Calculated properties

We ran RPBE//rev-vdW-DF2 on the reaction WOF4* + Si* → WOF3* + SiF* on W(110) (remark: this method puts whole depositions too far uphill) and found that its energy change of the surface reaction, each species adsorbed on its own is -1.31 eV.